DFT results

crystal  case  theory  remark  result
a-SiO$_2$ slab with 4.1 surface OH per nm²  reaction O-H* + Hf(NMe2)4 → O-Hf(NMe2)3* + HNMe2 (Hf(NMe2)4 = tetrakis(dimethylamido)hafnium) at a full inhibitor layer of benzotriazole (bound by benzotriazole + OH* → C6H4N3* + H2O; 2.1 per nm²), surface cell area 1.45 nm², p = 10 Pa  transition-state theory on rev-vdW-DF2//r2SCAN+rVV10  not checked against measurements; one patch of a glass that a learned potential made; the slab has a lower form; with estimated vibrations  log10 of the net rate per site in s⁻¹, ignoring competing reactions (150 °C) -5.2; log10 of the net rate per site in s⁻¹, ignoring competing reactions (250 °C) -5.1; log10 of the net rate per site in s⁻¹, ignoring competing reactions (350 °C) -5.0
a-Si$_3$N$_4$ slab terminated by NH$_2$ (4.3 nm⁻²) and NH (4.3 nm⁻²)  reaction N-H* + Hf(NMe2)4 → N-Hf(NMe2)3* + HNMe2 (Hf(NMe2)4 = tetrakis(dimethylamido)hafnium) at a full inhibitor layer of dichlorodimethylsilane (bound by SiMe2Cl2 + H* → SiC2H6Cl* + HCl; 2.6 per nm²), surface cell area 1.16 nm², p = 10 Pa  transition-state theory on r2SCAN+rVV10  not checked against measurements; its edge-sharing tetrahedra may be unusually reactive; one patch of a glass that a learned potential made; the slab has a lower form; with estimated vibrations  log10 of the net rate per site in s⁻¹, ignoring competing reactions (150 °C) -19.0; log10 of the net rate per site in s⁻¹, ignoring competing reactions (250 °C) -16.6; log10 of the net rate per site in s⁻¹, ignoring competing reactions (350 °C) -15.0
clean Ru(0001) surface  reaction RuO4 → RuO3* + O* at a full inhibitor layer of thiophene (bound by thiophene → C4H4S*; 2.5 per nm²), surface cell area 1.57 nm², p = 10 Pa  transition-state theory on rev-vdW-DF2//r2SCAN+rVV10  not checked against measurements; an unconfirmed saddle; other bonds change too; with estimated vibrations  log10 of the net rate per site in s⁻¹, ignoring competing reactions (150 °C) 4.0; log10 of the net rate per site in s⁻¹, ignoring competing reactions (250 °C) 3.5; log10 of the net rate per site in s⁻¹, ignoring competing reactions (350 °C) 3.1
a-HfO$_2$ slab with 6.7 surface OH per nm²  reaction OH* + PhSH → SPh* + H2O (PhSH = benzenethiol), surface cell area 1.19 nm², p = 10 Pa  transition-state theory on HSE06-D3(BJ)//r2SCAN+rVV10  r2SCAN+rVV10 missed its lab check on sticking probabilities; an approximate top, which may be no true saddle; one patch of a glass that a learned potential made; the product can fall back, so it assumes a further step that takes 1 s; with estimated vibrations  log10 of the net rate per site in s⁻¹, ignoring competing reactions (150 °C) -1.1; log10 of the net rate per site in s⁻¹, ignoring competing reactions (250 °C) -2.3; log10 of the net rate per site in s⁻¹, ignoring competing reactions (350 °C) -1.6; log10 of the net rate per site in s⁻¹, ignoring competing reactions (450 °C) -1.0
clean W(110) surface  reaction Zr(NMe2)4 → C8H23N4Zr* + H* (by C-H scission; Zr(NMe2)4 = tetrakis(dimethylamido)zirconium) at a full inhibitor layer of (dimethylamino)trimethylsilane (bound by SiMe3(NMe2) → SiC5H14N* + ½ H2; 2.0 per nm²), surface cell area 1.48 nm², p = 10 Pa  transition-state theory on optB88-vdW//r2SCAN+rVV10  not checked against measurements; a product has no bond to the surface, and might desorb; an unconfirmed saddle; assumes that the H is carried off; the inhibitors move aside, over an unknown barrier; with estimated vibrations  log10 of the net rate per site in s⁻¹, ignoring competing reactions (150 °C) -6.7; log10 of the net rate per site in s⁻¹, ignoring competing reactions (250 °C) -6.9; log10 of the net rate per site in s⁻¹, ignoring competing reactions (350 °C) -6.9
bare (100) face of TiN  reaction [C2H3O2]* + Ru(chd)(CO)3 → [C2H3O2]Ru(chd)(CO)2* + CO (Ru(chd)(CO)3 = tricarbonyl(1,3-cyclohexadiene)ruthenium) at a full inhibitor layer of acetic acid (bound by AcOH → C2H3O2* + ½ H2; 5.6 per nm²), surface cell area 1.78 nm², p = 10 Pa  transition-state theory on r2SCAN+rVV10  not checked against measurements; from a constrained structure, not a true saddle; its electronic state is in doubt; the final products' energy is unknown; with estimated vibrations  log10 of the net rate per site in s⁻¹, ignoring competing reactions (150 °C) -46.4; log10 of the net rate per site in s⁻¹, ignoring competing reactions (250 °C) -38.1; log10 of the net rate per site in s⁻¹, ignoring competing reactions (350 °C) -32.4